Calculated properties

Calculations on Mn at the Σ5 (210)[001] symmetric tilt grain boundary in fcc Ir (one solute atom per 0.83 nm²) with RPBE (remark: the same calculation in r2SCAN missed its lab check) yield a solute binding energy at the most stable site relative to a substitutional site in bulk Ir, negative if bound of 0.01 eV.